crystal & space group & case & method & remark & result \\
\hline
ordered BeTe$_{0.75}$Se$_{0.25}$ & P$\bar{4}$m2 & - & r2SCAN & - & ε$_{s}$ 8 \\
As1 Bi1 Ca3 & Pmmn & - & r2SCAN+rVV10 & - & dν/dP of the highest-wavenumber mode 6.2 cm-1/GPa; Grüneisen constant of the highest-frequency vibration 0.98; minimum of −∂ln ω$_{i}$/∂ln V over modes with ω$_{i}$ ≥ 50 cm-1 0.6; elastic bulk modulus 41 GPa \\
Pd1 Sn1 Y1 & P$\bar{6}$2m & - & PBEsol + spin-orbit coupling & - & plasma frequency along the a axis 2.4 eV; plasma frequency ω$_{p}$ along c 3.7 eV \\
Ba2 O6 Sc1 W1 & R$\bar{3}$m & - & r2SCAN+U & without LO-TO splitting & ω$_{max}$(Γ) 793 1/cm \\
alumotantite (AlTaO$_{4}$) & - & - & r2SCAN & - & percent expansion of the a axis for 1% volume expansion 0.33; Δb/b (%) per 1% ΔV/V 0.34; percent c-axis strain at 1% volumetric strain 0.33 \\
Zn2Si2SbAs3 & C2 & at 300 K & r2SCAN & - & cubic anharmonicity of the forces at classical thermal amplitudes as a percentage of the harmonic term 17; percent 4-phonon contribution to τ⁻¹ of heat-carrying phonons 10; Wigner coherence term as a percentage of total κ$_{L}$ 0.00 \\
Ag1 P1 S1 & Pnma & - & HSE06 + spin-orbit coupling & - & ratio of electrical conductivity to relaxation time at 600 K without doping 0.0020 ×10¹⁸ per Ω m s; ratio of electrical conductivity to relaxation time at 900 K without doping 0.058 ×10¹⁸ per Ω m s \\
Li2MgSi & P-43m & - & r2SCAN & signs depend on the cell's orientation & piezoelectric strain constant d14 -2.6 pC/N \\
Se1 Zn1 & R3m & calculated at 300 K & r2SCAN & - & cubic anharmonicity of the forces at classical thermal amplitudes as a percentage of the harmonic term 22; percent 4-phonon contribution to τ⁻¹ of heat-carrying phonons 15; Wigner coherence term as a percentage of total κ$_{L}$ 2 \\
Ge1 O6 Se2 & P2$_{1}$/c & - & r2SCAN & - & average vibrational frequency of the germanium atoms 277 1/cm; average vibrational frequency of the selenium atoms 257 1/cm; average vibrational frequency of the oxygen atoms 476 1/cm \\
MgGa2SnAs4 & I-42m & - & r2SCAN and r2SCAN+rVV10 & - & ε$_{s}$ 13 \\
rock-salt LaSb & Fm-3m & - & r2SCAN+rVV10 & may be too low, without LO-TO splitting & highest phonon frequency ω$_{max}$ 163 1/cm \\
Ce1 Fe2 Si2 & I4/mmm & - & r2SCAN & - & average vibrational frequency of the cerium atoms 127 1/cm; average vibrational frequency of the iron atoms 187 1/cm; average vibrational frequency of the silicon atoms 301 1/cm \\
ScAgGe & P-62m & holes & HSE06 + spin-orbit coupling & - & maximum S²σ/τ at 300 K 7.3 ×10¹⁰ W/(m K² s); maximum S²σ/τ at 600 K 14 ×10¹⁰ W/(m K² s); maximum S²σ/τ at 900 K 20 ×10¹⁰ W/(m K² s) \\
SrYCuTe3 & Cmcm & - & r2SCAN+rVV10 and r2SCAN & - & α$_{e}$ 1.33; electron polaron binding energy E$_{p}$ 25 meV; electron polaron mass 0.74 m_e; hole Fröhlich parameter α$_{h}$ 1.17; polaron binding energy for holes 22 meV; polaron-renormalized hole effective mass 0.61 m_e \\
Bi1 Ca2 F1 & P2$_{1}$/c & mobile electrons & r2SCAN + spin-orbit coupling & The undoped crystal's own electrons and holes change the coefficient by 10 μV/K or more up to 10¹⁸ per cm³ at 900 K, and the second set's often at heavier doping and lower temperature too. Those values hang on the gap, and on giving electrons and holes the same relaxation time. r2SCAN usually makes a gap too narrow & peak relaxation-time-normalized power factor at 300 K with S at least 100 μV K⁻¹ in absolute value 6.6 ×10¹⁰ W/(m K² s) \\
As1 Sb1 Sn1 Sr2 & P2$_{1}$/m & calculated at 300 K & r2SCAN+rVV10 & - & lattice contribution to the thermal conductivity along a within one grain of size 100 nm 0.98 W/m·K; lattice contribution to the thermal conductivity along b within one grain of size 100 nm 1.8 W/m·K; c-axis κ$_{ph}$ within one 100 nm crystallite 1.0 W/m·K \\
AgHgPS4 & Pc & electrons & HSE06 + spin-orbit coupling & - & S (900 K, doping 1e+18 cm⁻³) -505 uV/K; S (900 K, doping 1e+19 cm⁻³) -310 uV/K; S (900 K, doping 1e+20 cm⁻³) -146 uV/K; S (900 K, doping 1e+21 cm⁻³) -75 uV/K \\
MgZn3(CO3)4 & R-3 & at 300 K & r2SCAN & - & frequency at 50% cumulative lattice thermal conductivity 91 1/cm; frequency at 90% cumulative lattice thermal conductivity 233 1/cm \\
La1 P5 & P2$_{1}$/m & calculated at 600 K & r2SCAN & - & median group velocity of heat-carrying phonons along the direction of highest thermal conductivity 1.9 km s⁻¹; median heat-carrier lifetime in the most thermally conductive direction 2.8 ps \\
Bi1 Ir1 Te1 & P2$_{1}$3 & - & HSE06 + spin-orbit coupling & - & intrinsic S at T = 600 K (DOS scattering model) 521 uV/K; intrinsic S at T = 900 K (DOS scattering model) 329 uV/K \\
rocksalt CsH & Fm$\bar{3}$m & - & r2SCAN and r2SCAN+rVV10 & - & ε$_{s}$ 8 \\
As2 Sn2 Sr1 & R$\bar{3}$m & mobile holes (h⁺) & r2SCAN + spin-orbit coupling & The undoped crystal's own electrons and holes change the coefficient by 10 μV/K or more up to 10¹⁹ per cm³ at 300 K, up to 10²⁰ at 600 K and up to 10²⁰ at 900 K, and the second set's often at heavier doping and lower temperature too. Those values, of which some even have their sign reversed, hang on the gap, and on giving electrons and holes the same relaxation time. r2SCAN usually makes a gap too narrow. HSE06 gives these bands a gap of 0.03 eV & S (300 K, doping 1e+18 cm⁻³) -74 uV/K; S (300 K, doping 1e+19 cm⁻³) 110 uV/K; S (300 K, doping 1e+20 cm⁻³) 84 uV/K \\
VN & I41md & at 300 K & r2SCAN & - & cubic anharmonicity of the forces at classical thermal amplitudes as a percentage of the harmonic term 9; percent 4-phonon contribution to τ⁻¹ of heat-carrying phonons 1; Wigner coherence term as a percentage of total κ$_{L}$ 0.00 \\